Calculated properties

With r²SCAN on HSE06 geometries, we obtain for an O vacancy in alpha-quartz silicon dioxide (charge +1, spin 1/2, about C1 symmetry, nucleus: Si with 4 O at 1.58 to 1.82 Å, part of the defect, 4.45 Å from the atom with the most spin) (remark: this charge is never the stable one) a net spin within the atom's Voronoi cell of 0.002 electrons. With r²SCAN+rVV10, we obtain for P42/nmc Hf0.5Zr0.5O2 containing 3.12% uncompensated V_O per O site (lattice-matched to the polar phase's (111) plane under 0% biaxial strain, own minimum-energy orientation, cation disorder from a single Hf16Zr16O62 SQS) (remark: not checked against measurements) a one third of the trace of the optical dielectric tensor of 5.35.